First-principles data

crystal & space group & method & remark & shear modulus (Hill average) [GPa] & Young's modulus (Hill average) [GPa] & Poisson's ratio (Hill average) & longitudinal speed of sound in a polycrystal [km/s] & transverse speed of sound in a polycrystal [km/s] & elastic Debye temperature [K] \\
\hline
ZrTaC & C2/m & PET-MAD-S 1.6 (machine-learned potential) & doubtful: the cell is unstable against strain in DFT & 90.54 & 229.8 & 0.269 & 5.287 & 2.972 & 396.2 \\